Simulation summary

Formula & Space group & Theory & Result & experiment \\
\hline
LuAlO$_3$ (LuAP) & I4/mcm & r2SCAN shifted to the HSE06 gap & ordinary refractive index at 589 nm 1.95; refractive index at 589 nm for light polarized along c 2.03 & LuAlO3 (Pnma): refractive index 1.94 (single crystal, at 365 nm, Ce-activated), refractive index 1.94 (298 K, Ce-activated) \\
ThNaKCl$_6$ & P$\bar{3}$1c & r2SCAN+rVV10 shifted to the HSE06 gap & direct-transition absorption onset at α = 1 × 10⁴ cm⁻¹ 6.79 eV; theoretical E$_{onset}$ − E$_g$ 0.03 eV; direct-transition absorption onset at α = 10 × 10⁴ cm⁻¹ 6.94 eV; direct absorption coefficient at 589 nm 0.00 per μm; ideal solar cell efficiency η (thickness L = 0.5 μm, direct absorption) 0.0 % & - \\
Zn$_2$Ni$_7$Y$_3$ & R$\bar{3}$m & r2SCAN & resistivity–mean free path product along the worst axis 29.2 ×10⁻¹⁶ Ω m² & - \\
AgCuPt & P3m1 & r2SCAN & resistivity–mean free path product along the worst axis 13.6 ×10⁻¹⁶ Ω m² & - \\
Sn$_2$AuBa & Cmcm & r2SCAN & real part of the relative permittivity at 633 nm 7.0; imaginary part of the dielectric function at 633 nm 18 & - \\
In$_2$Ra$_2$O$_5$ & Ima2 & r2SCAN shifted to the HSE06 gap & theoretical E$_{onset}$ − E$_g$ 0.57 eV; direct-transition absorption onset at α = 10 × 10⁴ cm⁻¹ 3.48 eV; direct absorption coefficient at 589 nm 0.00 per μm; ideal solar cell efficiency η (thickness L = 0.5 μm, direct absorption) 9.6 % & - \\
Sn$_4$NbTi & I4/mcm & r2SCAN & resistivity–mean free path product along the worst axis 23.1 ×10⁻¹⁶ Ω m² & - \\
Ti5WFe4 & P4/mmm & r2SCAN & elastic constant C$_{11}$ 356 GPa; elastic constant C$_{12}$ 130 GPa; elastic constant C$_{13}$ 132 GPa; elastic constant C$_{33}$ 339 GPa; elastic constant C$_{44}$ 89.1 GPa; elastic constant C$_{66}$ 79.2 GPa & - \\